With HSE (33% exact exchange) defect energies in mass action, we obtain for 900 °C-grown ZnTe + 35% CdTe alloy (anion share 0, As dopant at 10^17 atoms/cm³) a log₁₀(p/cm⁻³) of 16.94, a base-10 logarithm of the equilibrium solubility in cm⁻³ of 19.36 and a solute supersaturation Δμ of -1.01 eV.
Calculations on SrAlSiN3 in Cc with hybrid DFT (HSE06) yield a calculated energy gap of 4.60 eV.